{"formula": "Au₄HfSc", "sg": "C2/m", "case": "+4.5% shear, axes [001] and [010]", "xc": "r2SCAN-L", "N(E) within ~0.2 eV of EF [states/eV per atom]": 0.229}
{"formula": "CoB", "sg": "Pnma", "case": "+0.75% (100) biaxial strain", "xc": "DFT (LDA)", "N(E) within ~0.2 eV of EF [states/eV per atom]": 0.194}
{"formula": "Ni₃CoSe₄", "sg": "P4̄3m", "case": "-1.5% biaxial (110) strain at constant perpendicular cell length", "xc": "DFT (PBEsol)", "N(E) within ~0.2 eV of EF [states/eV per atom]": 0.784, "spin polarization around the Fermi energy [%]": 28.00, "largest single-site spin moment (m_max) [μB]": 0.924, "μ_orb of the most magnetic element [μB]": 0.034, "ΔE vs. the undeformed cell [meV per atom]": 2.838, "average in-plane stress (σxx + σyy)/2 (tensile > 0) [GPa]": -1.678}
{"formula": "Sc3Zn4Si2", "sg": "P-62m", "xc": "hybrid DFT (HSE06)", "N(E) within ~0.2 eV of EF [states/eV per atom]": 0.284, "isotropic shear modulus μ (Hill approximation) [GPa]": 78.32, "isotropic Young's modulus in the Voigt–Reuss–Hill (VRH) scheme [GPa]": 185.5, "elastic stiffness c11 [GPa]": 189.5, "elastic stiffness c12 [GPa]": 41.98, "elastic stiffness c13 [GPa]": 59.45}
{"formula": "GaIr₂Ti", "sg": "I4/mmm", "case": "ε_[001] = -2%, uniaxial", "xc": "HSE12s", "N(E) within ~0.2 eV of EF [states/eV per atom]": 0.189, "average band velocity magnitude at EF [10⁵ m/s]": 8.881, "ΔE vs. the undeformed cell [meV per atom]": 5.470, "applied uniaxial stress (σ > 0 for tension) [GPa]": -6.210}
{"formula": "HgPbSe₂", "sg": "P4/mmm", "xc": "revTPSS", "N(E) within ~0.2 eV of EF [states/eV per atom]": 0.311}
{"formula": "SnAlAu₂Ba", "sg": "P4/nmm", "case": "P = 0.5 GPa", "xc": "AM05", "N(E) within ~0.2 eV of EF [states/eV per atom]": 0.557}
{"formula": "HfMgTe₂", "sg": "P6₃/mmc", "xc": "DFT (PBEsol)", "N(E) within ~0.2 eV of EF [states/eV per atom]": 0.074, "isotropic shear modulus μ (Hill approximation) [GPa]": 34.80, "isotropic Young's modulus in the Voigt–Reuss–Hill (VRH) scheme [GPa]": 89.65, "elastic stiffness c11 [GPa]": 102.7, "elastic stiffness c12 [GPa]": 42.84, "elastic stiffness c13 [GPa]": 58.43}
{"formula": "Os₂B₃", "sg": "P6₃/mmc", "xc": "hybrid DFT (HSE06)", "N(E) within ~0.2 eV of EF [states/eV per atom]": 0.128, "isotropic shear modulus μ (Hill approximation) [GPa]": 232.2, "isotropic Young's modulus in the Voigt–Reuss–Hill (VRH) scheme [GPa]": 576.3, "elastic stiffness c11 [GPa]": 594.4, "elastic stiffness c12 [GPa]": 216.1, "elastic stiffness c33 [GPa]": 978.5}
{"formula": "Ir₃FeHf₄", "sg": "I4/mmm", "xc": "DFT (r2SCAN)", "N(E) within ~0.2 eV of EF [states/eV per atom]": 0.537, "spin polarization around the Fermi energy [%]": 23.76, "largest single-site spin moment (m_max) [μB]": 2.039}
{"formula": "UAs", "sg": "P6₃/mmc", "case": "NiAs-type starting geometry", "observed": "UAs (phase not stated): ordered moment 2.2 μB (for U, 4.2 K, +--+ antiferromagnetic structure, neutron diffraction)", "xc": "DFT (PBEsol)", "N(E) within ~0.2 eV of EF [states/eV per atom]": 2.231, "average band velocity magnitude at EF [10⁵ m/s]": 1.094, "spin polarization around the Fermi energy [%]": 73.15, "isotropic shear modulus μ (Hill approximation) [GPa]": 39.04, "isotropic Young's modulus in the Voigt–Reuss–Hill (VRH) scheme [GPa]": 101.8, "largest single-site spin moment (m_max) [μB]": 2.074}
{"formula": "Co₂RuSi₄", "sg": "R3̄m", "xc": "hybrid DFT (HSE06)", "N(E) within ~0.2 eV of EF [states/eV per atom]": 0.296}
{"formula": "Fe6GaIn", "sg": "P4/mmm", "xc": "rMS-RPBEl", "N(E) within ~0.2 eV of EF [states/eV per atom]": 0.435, "spin polarization around the Fermi energy [%]": -52.55, "largest single-site spin moment (m_max) [μB]": 2.515}
{"formula": "BaMg2Ge2", "sg": "I4/mmm", "xc": "HSEsol", "N(E) within ~0.2 eV of EF [states/eV per atom]": 0.192}
{"formula": "Ta2HfSiC4", "sg": "P3m1", "case": "on the lattice of Ta2TiSiC4", "xc": "r2SCAN+rVV10", "N(E) within ~0.2 eV of EF [states/eV per atom]": 0.410}
{"formula": "CrCs₂ClBr₅", "sg": "I4mm", "xc": "SOGGA", "N(E) within ~0.2 eV of EF [states/eV per atom]": 1.010, "spin polarization around the Fermi energy [%]": 76.27, "largest single-site spin moment (m_max) [μB]": 2.272}